DFT results

La6RuRh2Pd (R3, rhombohedral) by r2SCAN => interband ε2 averaged over 800–2500 nm 31
Sr2Pd6GaGe (C2/m, monoclinic) by r2SCAN => interband ε2 averaged over 800–2500 nm 24
erbium monosulfide (Fm-3m, cubic) by r2SCAN => interband ε2 averaged over 800–2500 nm 2.0
GdFeSi (P4/nmm) by r2SCAN => interband ε2 averaged over 800–2500 nm 25
Au6AlGe (I4/mmm) by r2SCAN => interband ε2 averaged over 800–2500 nm 37
Ti4N3 (C2/m, monoclinic) by r2SCAN => interband ε2 averaged over 800–2500 nm 29
Nb5Se2S2 (C2/m, monoclinic) by r2SCAN => interband ε2 averaged over 800–2500 nm 37
SrCuAgSn2 (I-4m2, tetragonal) by r2SCAN => interband ε2 averaged over 800–2500 nm 11
V2FeAl (I4/mmm) by r2SCAN => interband ε2 averaged over 800–2500 nm 40
Mg3TiPd12 (P4/mmm, tetragonal) by r2SCAN => interband ε2 averaged over 800–2500 nm 41
SrCaPd2Sn4 (Amm2) by r2SCAN => interband ε2 averaged over 800–2500 nm 21
BaCuGe2 (R-3m) by r2SCAN => interband ε2 averaged over 800–2500 nm 21
Y3Au4Ge4 (Immm, orthorhombic) by r2SCAN => interband ε2 averaged over 800–2500 nm 24
VCoRhGe (I-4m2, tetragonal) by r2SCAN => interband ε2 averaged over 800–2500 nm 38
Nb3Ru4Zn (I4/mmm, tetragonal) by r2SCAN => interband ε2 averaged over 800–2500 nm 37
Zr3TlIn2 (P4/mmm) by r2SCAN => interband ε2 averaged over 800–2500 nm 18
ZrCu2Ga3 (Cmmm, orthorhombic) by r2SCAN => interband ε2 averaged over 800–2500 nm 24
Ba2ZnGe2 (C2/m, monoclinic) by r2SCAN => interband ε2 averaged over 800–2500 nm 16
Hf2Cu3Au (P4mm, tetragonal) by r2SCAN => interband ε2 averaged over 800–2500 nm 24
Ca3NiSn4 (Pmmn, orthorhombic) by r2SCAN => interband ε2 averaged over 800–2500 nm 33
Y4AsPTe2 (P2/m, monoclinic) by r2SCAN+rVV10 => interband ε2 averaged over 800–2500 nm 3.9
Y2Si (Cmcm, orthorhombic) by r2SCAN => interband ε2 averaged over 800–2500 nm 27
Zr2Ag2Zn15 (R-3m, rhombohedral) by r2SCAN => interband ε2 averaged over 800–2500 nm 43
RhPdGe2 (Pmn21, orthorhombic) by r2SCAN => interband ε2 averaged over 800–2500 nm 17
Nb4Sn2C (Pbam, orthorhombic) by r2SCAN => interband ε2 averaged over 800–2500 nm 33
Zr6ON (R32) by r2SCAN => interband ε2 averaged over 800–2500 nm 35
ZrTiAsP (P63mc, hexagonal) by r2SCAN => interband ε2 averaged over 800–2500 nm 34
ZrSnS2 (P63/mmc) by r2SCAN => interband ε2 averaged over 800–2500 nm 12
Hf2RhCu3 (P4mm, tetragonal) by r2SCAN => interband ε2 averaged over 800–2500 nm 26
La4SiTe3 (I4/mmm) by r2SCAN+rVV10 => interband ε2 averaged over 800–2500 nm 5.4
MgHf6Zr (Amm2, orthorhombic) by r2SCAN => interband ε2 averaged over 800–2500 nm 47
Pd5GaSb (P4/mmm) by r2SCAN => interband ε2 averaged over 800–2500 nm 47